Computed values

Formula & Symmetry & Case & Method & Remark & Result \\
\hline
Lu2Pt2Al & Immm & - & WC & - & density of states within about 0.2 eV of the Fermi energy 0.628 states/eV per atom \\
HfNbN2 & P-3m1 & on the lattice of HfZrN2 & OFR2 & - & density of states within about 0.2 eV of the Fermi energy 0.215 states/eV per atom \\
CoLaSi & I4_1md & in the LaPdSi lattice & r2SCAN+rVV10 & - & density of states within about 0.2 eV of the Fermi energy 1.025 states/eV per atom \\
InRu2Ta & Fm-3m & - & DFT (r2SCAN) & - & density of states within about 0.2 eV of the Fermi energy 0.130 states/eV per atom; arithmetic mean of the Voigt and Reuss shear moduli 122.5 GPa; aggregate Young's modulus Y (VRH) 314.6 GPa; c11 395.0 GPa; c12 166.7 GPa; c44 128.4 GPa \\
Cd3Ni2Zr & P6/mmm & - & DFT (r2SCAN) & - & density of states within about 0.2 eV of the Fermi energy 0.724 states/eV per atom \\
AlCu2Ba & R-3m & uniaxial strain ∥ [0001]: +2.25%, transverse dimensions constant & r2SCAN+D3(BJ) & - & density of states within about 0.2 eV of the Fermi energy 0.472 states/eV per atom; average electron speed at the Fermi level 6.182 10⁵ m/s \\
CoRuTa & P6_3/mmc & pressurized to 6 GPa & DFT (r2SCAN) & - & density of states within about 0.2 eV of the Fermi energy 0.594 states/eV per atom \\
SrMg2Al2 & I4/mmm & on the lattice of SrMg2In2 & HISS & - & density of states within about 0.2 eV of the Fermi energy 0.419 states/eV per atom \\
Zn3Al & C2/m & -2% biaxial strain in the (010) plane & HISS & - & density of states within about 0.2 eV of the Fermi energy 0.236 states/eV per atom; average electron speed at the Fermi level 15.04 10⁵ m/s \\
Pt5Au & P4/mmm & +2.4% biaxial strain in the (001) plane & WC & - & density of states within about 0.2 eV of the Fermi energy 1.464 states/eV per atom \\
FePb3SeTe3 & R3m & - & AM05 & not the ground state & density of states within about 0.2 eV of the Fermi energy 0.709 states/eV per atom; degree of spin polarisation around EF -95.61 %; maximum spin magnetic moment on a single atom 3.260 μ_B \\
Mn4Fe2GeSi & P-4m2 & at 8 GPa & AM05 & doubtful & density of states within about 0.2 eV of the Fermi energy 0.436 states/eV per atom; degree of spin polarisation around EF 69.45 %; maximum spin magnetic moment on a single atom 2.470 μ_B \\